Calculations on sigma-5 (210)[001] symmetric tilt grain boundary in fcc Ir with F impurity (on an Ir site at a distance of 0.9 Å from the grain boundary plane, 1 solute atom per 0.83 nm² of boundary) with r²SCAN (remark: this method missed its lab check) yield a segregation energy from a substitutional site in bulk Ir (negative if bound) of -1.41 eV.